{"formula": "calcium gallium arsenide Ca3Ga2As4", "sg": "Pnnm", "case": "free carriers (electrons)", "xc": "r2SCAN + spin-orbit coupling", "remark": "The undoped crystal's own electrons and holes change the coefficient by 10 μV/K or more up to 10¹⁹ per cm³ at 900 K, and the second set's often at heavier doping and lower temperature too. Those values hang on the gap, and on giving electrons and holes the same relaxation time. r2SCAN usually makes a gap too narrow. HSE06 gives these bands a gap of 0.77 eV", "thermoelectric power at 600 K and a carrier density of 1e+18 cm⁻³ [μV K⁻¹]": -500, "thermoelectric power at 600 K and a carrier density of 1e+19 cm⁻³ [μV K⁻¹]": -327, "thermoelectric power at 600 K and a carrier density of 1e+20 cm⁻³ [μV K⁻¹]": -179, "thermoelectric power at 600 K and a carrier density of 1e+21 cm⁻³ [μV K⁻¹]": -33}
{"formula": "indium antimonate (InSbO4)", "sg": "P2_1/c", "case": "holes", "xc": "r2SCAN + spin-orbit coupling", "thermoelectric power at 600 K and a carrier density of 1e+18 cm⁻³ [μV K⁻¹]": 673, "thermoelectric power at 600 K and a carrier density of 1e+19 cm⁻³ [μV K⁻¹]": 476, "thermoelectric power at 600 K and a carrier density of 1e+20 cm⁻³ [μV K⁻¹]": 282, "thermoelectric power at 600 K and a carrier density of 1e+21 cm⁻³ [μV K⁻¹]": 123}
{"formula": "lithium calcium aluminum nitride LiCaAlN2", "sg": "P2_1/c", "case": "free carriers (electrons)", "xc": "HSE06 + spin-orbit coupling", "thermoelectric power at 600 K and a carrier density of 1e+18 cm⁻³ [μV K⁻¹]": -657, "thermoelectric power at 600 K and a carrier density of 1e+19 cm⁻³ [μV K⁻¹]": -459, "thermoelectric power at 600 K and a carrier density of 1e+20 cm⁻³ [μV K⁻¹]": -264, "thermoelectric power at 600 K and a carrier density of 1e+21 cm⁻³ [μV K⁻¹]": -94}
{"formula": "scandium silver germanide ScAgGe", "sg": "P-62m", "case": "holes", "xc": "r2SCAN + spin-orbit coupling", "remark": "The undoped crystal's own electrons and holes change the coefficient by 10 μV/K or more up to 10²⁰ per cm³ at 300 K, up to 10²¹ at 600 K and up to 10²¹ at 900 K, and the second set's often at heavier doping and lower temperature too. Those values, of which some even have their sign reversed, hang on the overlap, and on giving electrons and holes the same relaxation time. r2SCAN can close a real gap. HSE06 gives these bands no gap", "thermoelectric power at 600 K and a carrier density of 1e+18 cm⁻³ [μV K⁻¹]": -3, "thermoelectric power at 600 K and a carrier density of 1e+19 cm⁻³ [μV K⁻¹]": -2, "thermoelectric power at 600 K and a carrier density of 1e+20 cm⁻³ [μV K⁻¹]": 2, "thermoelectric power at 600 K and a carrier density of 1e+21 cm⁻³ [μV K⁻¹]": 50}
{"formula": "silver platinum selenide AgPt2Se3", "sg": "P-3m1", "case": "free carriers (electrons)", "xc": "r2SCAN + spin-orbit coupling", "remark": "The undoped crystal's own electrons and holes change the coefficient by 10 μV/K or more up to 10¹⁸ per cm³ at 300 K, up to 10¹⁹ at 600 K and up to 10²⁰ at 900 K, and the second set's often at heavier doping and lower temperature too. Those values hang on the gap, and on giving electrons and holes the same relaxation time. r2SCAN usually makes a gap too narrow. HSE06 gives these bands a gap of 0.55 eV", "thermoelectric power at 600 K and a carrier density of 1e+18 cm⁻³ [μV K⁻¹]": -231, "thermoelectric power at 600 K and a carrier density of 1e+19 cm⁻³ [μV K⁻¹]": -250, "thermoelectric power at 600 K and a carrier density of 1e+20 cm⁻³ [μV K⁻¹]": -208, "thermoelectric power at 600 K and a carrier density of 1e+21 cm⁻³ [μV K⁻¹]": -73}
{"formula": "rubidium cadmium chloride Rb3Cd2Cl7", "sg": "I4/mmm", "case": "holes", "xc": "HSE06 + spin-orbit coupling", "thermoelectric power at 600 K and a carrier density of 1e+18 cm⁻³ [μV K⁻¹]": 760, "thermoelectric power at 600 K and a carrier density of 1e+19 cm⁻³ [μV K⁻¹]": 562, "thermoelectric power at 600 K and a carrier density of 1e+20 cm⁻³ [μV K⁻¹]": 362, "thermoelectric power at 600 K and a carrier density of 1e+21 cm⁻³ [μV K⁻¹]": 156}
{"formula": "BaPbF6", "sg": "R-3", "case": "electrons", "xc": "HSE06 + spin-orbit coupling", "thermoelectric power at 600 K and a carrier density of 1e+18 cm⁻³ [μV K⁻¹]": -554, "thermoelectric power at 600 K and a carrier density of 1e+19 cm⁻³ [μV K⁻¹]": -357, "thermoelectric power at 600 K and a carrier density of 1e+20 cm⁻³ [μV K⁻¹]": -172, "thermoelectric power at 600 K and a carrier density of 1e+21 cm⁻³ [μV K⁻¹]": -49}
{"formula": "double perovskite SnMgLa2O6", "case": "holes", "xc": "r2SCAN + spin-orbit coupling", "thermoelectric power at 600 K and a carrier density of 1e+18 cm⁻³ [μV K⁻¹]": 739, "thermoelectric power at 600 K and a carrier density of 1e+19 cm⁻³ [μV K⁻¹]": 541, "thermoelectric power at 600 K and a carrier density of 1e+20 cm⁻³ [μV K⁻¹]": 348, "thermoelectric power at 600 K and a carrier density of 1e+21 cm⁻³ [μV K⁻¹]": 184}